Computed values

compound & symmetry & expt. & theory & result \\
\hline
P4O8 & C2/c & P4O8 (phase not stated): density = 2.5 g/cm³ & r2SCAN+rVV10 & mass per unit volume 2.65 g/cm^3; ΔE vs. competing phases 70 meV atom⁻¹; cohesive energy of the solid 5.01 eV atom⁻¹ \\
Rb8Mn4F19 & Pm-3m & - & HSE06 hybrid DFT & calculated direct band gap 4.27 eV; mass per unit volume 3.53 g/cm^3 \\